First-principles data

RPBE//rev-vdW-DF2 gives the reaction CH3CH2CH3* → CH3CH2CH2* + H* on Mo(110) (remark: the reactant is unbound in this method, so this means little) an activation energy (Ea) relative to the adsorbed reactant state of 1.03 eV.
r2SCAN+rVV10//rev-vdW-DF2 gives the formation of SiH₂* and hfac* from SiH₂OC(CF₃)(CHC(CF₃)(O))* on the (0001) facet of Ru (hfac: hexafluoroacetylacetonate) (remark: the same calculation in rev-vdW-DF2 missed its lab check) an activation energy (Ea) relative to the adsorbed reactant state of 0.43 eV.